Within r2SCAN+U, tetragonal VMgLiF₆ in P4₂nm, #102 is found to have an E_f of -3.43 eV atom⁻¹. Cu2Mn3O8 in C2/m was studied in PBE+U, where its E_f equals -1.42 eV atom⁻¹. Within r2SCAN, Rb3SrTlSn3 in Cmc21 is found to have an E_f of -0.37 eV atom⁻¹. Within HSEsol, orthorhombic TaPbCsO₄ in Pnma, #62 is found to have an E_f of -2.16 eV atom⁻¹. Within r2SCAN+rVV10, TlBiO2 in Pmma is found to have an E_f of -1.08 eV atom⁻¹. trigonal LiNaGeF₆ in P312, #149 was studied in r2SCANh, where its E_f equals -2.98 eV atom⁻¹. Within r2SCAN, orthorhombic SnScNa in Pnma, #62 is found to have an E_f of -0.40 eV atom⁻¹. Within r2SCAN, NaBePO4 in I-4 is found to have an E_f of -2.66 eV atom⁻¹.